a-Al<sub>2</sub>O<sub>3</sub> (7.2 OH/nm²), Cl atom (bonded to Ge; Cl-Ge 2.23 Å) of intact adsorbed GeCl4, adsorbed at a surface density of 0.90 × 10¹⁴ per cm²
functional: r2SCAN on r2SCAN+rVV10 geometries
remark: one small patch, and a learned potential made the glass; the surface is metastable, as it has a lower form; a bond of the surface opens
ground-state Bader charge of Cl: -0.56 e
Q<sub>Bader</sub> of Cl (final state, incl. core-hole charge): 0.09 e
increase in the adsorbate's Bader electron population with the core hole (an overestimate of the charge transfer): 0.09

reaction CN* → C* + N* on Si-terminated IrSi(011) (axes b < a < c)
functional: RPBE//rev-vdW-DF2
remark: not checked against measurements
reaction energy E<sub>rxn</sub>, non-interacting separate adsorbates: 2.20 eV

Ba-alloyed SrTiO<sub>3</sub> perovskite with 3 Ba on the Sr sublattice per 4 formula units, lowest arrangement found, (001) film at +1% biaxial strain, space group Pmm2, pseudocubic axes a ≤ b
functional: PBEsol
remark: the same calculation in r2SCAN+rVV10 missed its lab check; for one orientation of the dopants; the cell is polar, so this may be a frozen ferroelectric's response; r2SCAN+rVV10 missed a lab check of how strain shifts anatase's soft mode; omits the quantum motion that keeps real SrTiO3 non-polar
ω<sub>soft</sub> (E ∥ a): 152 cm^-1
b-axis soft-mode frequency: 152 cm^-1
soft-mode frequency along the c axis: 77 cm^-1
soft-mode fraction of the ionic dielectric constant along a: 0.18
b-axis soft-mode contribution normalized to the b-axis ionic dielectric constant: 0.18
soft-mode share of the c-axis lattice permittivity: 0.95

SiCl<sub>2</sub>F<sub>2</sub>* → SiClF<sub>2</sub>* + Cl* on the Si-terminated TaSi<sub>2</sub>(10-12) surface
functional: harmonic transition-state theory on optB88-vdW//rev-vdW-DF2
remark: the same calculation in rev-vdW-DF2 missed its lab check on barriers
log10(k<sub>f</sub>/s⁻¹) at 200 °C: 4.9
log10(k<sub>f</sub>/s⁻¹) at 300 °C: 6.1
log10(k<sub>f</sub>/s⁻¹) at 400 °C: 7.0
log10(k<sub>rev</sub>/s⁻¹) at 300 °C, per site at unit coverages: -0.9
log10 of the reactive sticking coefficient at 300 °C: -6.6